Al3 Hf2 Ru1 [P6_3/mmc, No. 194], (21-30) facet by r2SCAN => electron work function 3.99 eV
Na2 P1 Pd1 [Cmcm, No. 63], (110) facet by PBEsol => electron work function 2.66 eV
Ca2Pt2Ag [Immm], (112) surface by r2SCAN => electron work function 3.35 eV
Nb2 Ni1 Si2 [P4/mbm, No. 127], (310) facet, NM calculation by r2SCAN => electron work function 4.38 eV
Li2CoIn8 [P4/mmm], (113) surface by r2SCAN => electron work function 4.02 eV
Sb1 Te1 Y1 [Pnma, No. 62], (102) facet by r2SCAN => electron work function 4.80 eV
B2 ScAg, (211) facet by r2SCAN => electron work function 3.43 eV
In1 S1 Sc2 [P6_3/mmc, No. 194], (10-11) facet by r2SCAN => electron work function 3.68 eV
O7 Sc5 [C2/m, No. 12], (101) facet by PBEsol => electron work function 2.96 eV
Be1 Se5 Y6 [C2/m, No. 12], (11-1) facet by r2SCAN => electron work function 2.39 eV
Ag6Zn7 [I4/mmm], (110) surface by r2SCAN => electron work function 4.62 eV
Sc4O [Cmce], (110) surface by PBEsol => electron work function 3.44 eV
YRh2B2C [I4/mmm], (112) surface by r2SCAN => electron work function 4.26 eV
Ba2 Ni2 Zn1 [R-3m, No. 166], (0001) facet by r2SCAN+rVV10 => electron work function 2.63 eV
Re2 V13 [P-1, No. 2], (110) facet by r2SCAN => electron work function 3.62 eV
S2 Sc3 [R-3m, No. 166], (01-18) facet by r2SCAN => electron work function 3.05 eV
C2 Tl1 Zr4 [Cmcm, No. 63], (023) facet by r2SCAN => electron work function 3.57 eV
Y3BeGe2 [Pnma], (100) surface by r2SCAN+rVV10 => electron work function 3.56 eV
Pd1 Rh1 Sn1 [Pnma, No. 62], (013) facet by r2SCAN => electron work function 4.74 eV
Mg2 Ni3 Zn1 [P6_3/mmc, No. 194], (11-20) facet, NM calculation by r2SCAN => electron work function 3.99 eV
Sc4 Zn1 [C2/m, No. 12], (001) facet by PBEsol => electron work function 3.47 eV
Ir3 Os1 [Pm-3m, No. 221], (211) facet by r2SCAN => electron work function 5.23 eV
C40 tantalum disilicide, (11-22) facet by r2SCAN => electron work function 4.56 eV [observed: TaSi2 (P6222): work function 4.71 eV (298 K)]
N1 Si3 W5 [P6_3/mcm, No. 193], (0001) facet by r2SCAN => electron work function 4.44 eV